Calculations on the 193Ir Mössbauer spectrum of Ra3Ir2H12 (P-3m1) with r2SCAN meta-GGA yield a quadrupole splitting (Ir) of -0.25 mm/s, a field gradient Vzz (Ir) of -1.61 ×10²¹ V/m² and a field gradient's asymmetry (Ir) of 0.00.
Calculations on BaAu₄Bi (F4̄3m) with r2SCAN meta-GGA yield a field gradient Vzz (Au) of -21.6 ×10²¹ V/m², a field gradient's asymmetry (Au) of 0.00, a quadrupole coupling size (Au) of 285 MHz and a highest NQR line (Au) of 143 MHz.
With r2SCAN+rVV10, we obtain for Au-197 Moessbauer spectrometry of Au₂SnBi (Pmmn) a quadrupole splitting (Au) of -1.42 mm/s, a field gradient Vzz (Au) of -13.3 ×10²¹ V/m² and a field gradient's asymmetry (Au) of 0.19.
Calculations on Ir-193 Moessbauer spectrometry of WCrCoIr (Pmmm) with r2SCAN meta-GGA yield a quadrupole splitting (Ir) of -0.93 mm/s, a field gradient Vzz (Ir) of -5.52 ×10²¹ V/m² and a field gradient's asymmetry (Ir) of 0.77.
Calculations on HfPdAu (P4/nmm) with r2SCAN meta-GGA yield a field gradient Vzz (Au) of -20.0 ×10²¹ V/m², a field gradient's asymmetry (Au) of 0.00, a quadrupole coupling size (Au) of 264 MHz and a highest NQR line (Au) of 132 MHz.
With r2SCAN meta-GGA, we obtain for TiGeO₄ (P2₁/c) (T/K = 300) a median free path (heat carriers) of 4.6 nm and a median lifetime (heat carriers) of 1.2 ps.
Calculations on an O vacancy (V_{O}) in La₂ScAlO₆ (P2₁/c) (Wyckoff position 4e at (0.19, 0.01, 0.26)) with DD-RSH-CAM yield a transition level above valence band (-1/-2) of 6.74 eV and a transition level below conduction band (-1/-2) of 0.19 eV.
Calculations on DyMn4Al8 (I4/mmm) with r2SCAN meta-GGA (remark: With all its spins parallel, the crystal lies 23 meV per spin above this order in r2SCAN, which is far less than in the model. So its spins don't follow the model, and none of these values can be relied on) yield a Neel temperature without 4f moments of 709 K and a slowest magnon speed of 53 km/s.
Calculations on Sr₂CaIrO₆ (I4/m) with r2SCAN + spin-orbit coupling yield an orbital moments (spins along c, Ir) of -0.024 μB and an orbital moments (spins along a, Ir) of -0.023 μB.
Calculations on LaScAu₂Ga₂ (P3̄m1) with r2SCAN meta-GGA yield a field gradient Vzz (Au) of 22.3 ×10²¹ V/m², a field gradient's asymmetry (Au) of 0.00, a quadrupole coupling size (Au) of 295 MHz and a highest NQR line (Au) of 148 MHz.
Calculations on Ca₂SnN (P2₁/m) with r2SCAN meta-GGA yield a net moment of 0.00 μB/atom.
With HSE06 hybrid DFT, we obtain for W replacing Ta (W_{Ta}) in tantalum pentoxide (Ta₂O₅) (Cm) (2a (0.48, 0, 0.45)) a transition level above valence band (+1/0) of 3.52 eV and a transition level below conduction band (0/-1) of 0.47 eV.
Calculations on LaCuOS (P4/nmm) with r2SCAN + spin-orbit coupling yield a undoped Seebeck coefficient (a, 900 K) of -472 μV/K and a undoped Seebeck coefficient (c, 900 K) of -308 μV/K.
With r2SCAN+rVV10, we obtain for Ba₄As₂O(101)/Sr₃P₂O₈(0001) an interface dipole of 1.15 eV.
With r2SCAN with HSE06 band edges, we obtain for V on Nb's site in LaNbO4 (I41/a) (in the growth that favours it most) (remark: further charges may be stable) a formation energy with Fermi level in mid gap of 0.23 eV.
With r2SCAN meta-GGA, we obtain for Na₃Hg₂IrO₆ (C2/m) a field gradient Vzz (Hg) of 23.4 ×10²¹ V/m², a field gradient's asymmetry (Hg) of 0.49, a quadrupole coupling size (Hg) of 219 MHz, a highest NQR line (Hg) of 114 MHz, a field gradient Vzz (Ir) of 10.4 ×10²¹ V/m² and a field gradient's asymmetry (Ir) of 0.04.
Calculations on BaCaAu₂In (I4̄m2) with r2SCAN meta-GGA yield a field gradient Vzz (Au) of 34.8 ×10²¹ V/m², a field gradient's asymmetry (Au) of 0.52, a quadrupole coupling size (Au) of 460 MHz and a highest NQR line (Au) of 240 MHz.
With r2SCAN meta-GGA, we obtain for NaEuCu2F8 (I422) a rms displacement along one axis at 0 K (Na) of 0.066 Å, a rms displacement along one axis at 0 K (Eu) of 0.033 Å, a rms displacement along one axis at 0 K (Cu) of 0.044 Å and a rms displacement along one axis at 0 K (F) of 0.065 Å.
Calculations on the Si-Ge pair (Si_{Zr}–Ge_{Zr}) in m-zirconia with HSE06 hybrid DFT (remark: some electrons of Ge_Zr–Si_Zr(-4) may be the host's own; a level of Ge_Zr–Si_Zr may be missing) yield a transition level above valence band (-2/-4) of 5.28 eV and a transition level below conduction band (-2/-4) of 0.01 eV.
Calculations on Au-197 Moessbauer spectrometry of AuIn₂Ga (R3m) with r2SCAN meta-GGA yield a quadrupole splitting (Au) of 0.99 mm/s, a field gradient Vzz (Au) of 9.34 ×10²¹ V/m² and a field gradient's asymmetry (Au) of 0.00.
Calculations on Cl replacing O (Cl_{O}) in ordered In₁.₇₅Ga₀.₂₅O₃ (C2/c) (Wyckoff position 8f (0.13, 0.37, 0.04), at the chemical potential limit most favorable to the defect) with r2SCAN with HSE06 band edges (remark: further charges may be stable) yield a formation energy with Fermi level in mid gap of 0.11 eV.
With r2SCAN + spin-orbit coupling, we obtain for Ni8Te (I4/mmm) an orbital moments (spins along c, Te) of -0.003 μB and an orbital moments (spins along a, Te) of -0.006 μB.
Calculations on KAg₂SbS₄ (I4̄2m) (geometry: r2SCAN-rVV10) with G0W0@r2SCAN yield a calculated band gap of 1.58 eV.
Calculations on Si covered by a-Sc₀.₉Hf₀.₁O₁.₅₅ with r2SCAN meta-GGA (remark: a learned potential made the glass; this method failed its lab check) yield an insulator density of 4.372 g/cm³ and an insulator's optical permittivity of 4.214.